Simulation summary

crystal & space group & theory & result \\
\hline
tetragonal Mg-In-Ga compound Mg$_{9}$In$_{2}$Ga & P4/mmm, tetragonal & r²SCAN & shear modulus 23.7 GPa; Young's modulus 60.5 GPa; Poisson ratio 0.28; density 3.34 g/cm³; hydrostatic bulk modulus 45.6 GPa; universal anisotropy index 0.12 \\
trigonal KLiWBr$_{6}$ (potassium lithium tungsten bromide) & P$\bar{3}$1c, trigonal & r²SCAN+U+rVV10 shifted to the HSE06 gap & refractive index at 589 nm (across c) 2.14; refractive index at 589 nm (along c) 2.05 \\
orthorhombic Mg-Ni-Cu compound Mg$_{6}$NiCu & Amm2, orthorhombic & r²SCAN & plasma frequency 6.13 eV; rms Fermi velocity 8.63 ×10⁵ m/s; resistivity times mean free path 11.7 ×10⁻¹⁶ Ω m²; lowest plasma frequency 5.63 eV; highest plasma frequency 6.58 eV; resistivity times mean free path along best axis 10.3 ×10⁻¹⁶ Ω m² \\
tetragonal Y-Mg-Pt compound Y$_{3}$MgPt$_{12}$ & P4/mmm, tetragonal & r²SCAN & resistivity times mean free path along worst axis 19.2 ×10⁻¹⁶ Ω m² \\
PbGaBrCl2 & P21/m & r²SCAN+rVV10 & nearest neighbours (Ga–Cl) 2.71 Å; nearest neighbours (Pb–Cl) 2.88 Å; nearest neighbours (Pb–Br) 3.04 Å \\
YTi6Ge4 & R-3m & r²SCAN & elastic constant (C11) 204 GPa; elastic constant (C12) 56.7 GPa; elastic constant (C13) 63.7 GPa; elastic constant (C33) 269 GPa; elastic constant (C44) 54.6 GPa; elastic constant (C14) -17.2 GPa \\
monoclinic MnS$_{6}$F$_{2}$ & C2/m, monoclinic & r²SCAN+rVV10 & electron effective mass 1.00 electron masses \\
NaH2PO4·H2O & Pna21 & r²SCAN & electron density of states mass 0.53 m_e; effective density of conduction states at 300 K 9.7e+18 per cm³; distance to the next conduction band 2.29 eV; hole mass 16 m_e; hole density of states mass 15 m_e; effective density of valence states at 300 K 1.5e+21 per cm³ \\
tetragonal PbMn(SO$_{4}$)$_{2}$ & P4$_{3}$2$_{1}$2, tetragonal & r²SCAN+U & shear modulus 29.6 GPa; Young's modulus 77.9 GPa; Poisson ratio 0.32; density 4.76 g/cm³; hydrostatic bulk modulus 71.6 GPa; universal anisotropy index 0.80 \\
monoclinic Y-Mn-Al compound YMnAl$_{11}$ & C2/m, monoclinic & r²SCAN & field gradient Vzz (Y) -2.35 ×10²¹ V/m²; field gradient's asymmetry (Y) 0.63; field gradient Vzz (Mn) 1.53 ×10²¹ V/m²; field gradient's asymmetry (Mn) 0.02; quadrupole coupling size (Mn) 12.2 MHz; highest NQR line (Mn) 3.65 MHz \\
triclinic C$_{20}$H$_{14}$CdN$_{16}$S$_{2}$ & P$\bar{1}$, triclinic & r²SCAN+rVV10 & elastic constant (C44) 15.3 GPa; elastic constant (C55) 12.0 GPa; elastic constant (C66) 10.3 GPa; elastic constant (C14) 2.8 GPa; elastic constant (C15) -5.1 GPa; elastic constant (C16) -2.4 GPa \\
cubic PdSnAs (palladium tin arsenide) & F$\bar{4}$3m, cubic & r²SCAN & colour CIELAB (L*) 80; colour CIELAB (a*) 4; colour CIELAB (b*) -1; colour CIELAB (C*) 4 \\
monoclinic Y$_{3}$SnSe$_{2}$ (yttrium tin selenide) & C2/c, monoclinic & r²SCAN+rVV10 & reflectance (450 nm) 36 %; reflectance (550 nm) 35 %; reflectance (633 nm) 34 %; reflectance (650 nm) 34 % \\
monoclinic Cs$_{3}$Ce$_{2}$ThS$_{6}$ (cesium cerium thorium sulfide) & C2/m, monoclinic & HSE & calculated band gap 0.00 eV \\
tetragonal SrZn$_{2}$AlGe (strontium zinc aluminum germanide) & I4mm, tetragonal & r²SCAN & permittivity at 633 nm (ε1) 4.1; permittivity at 633 nm (ε2) 19 \\
monoclinic Na$_{4}$LiBiO$_{5}$ (sodium lithium bismuth oxide) & C2/m, monoclinic & r²SCAN + SOC & valence spin splitting 0.00 meV; valence spin splitting coefficient α 0.00 eV Å; conduction spin splitting 0.00 meV; conduction spin splitting coefficient α 0.00 eV Å \\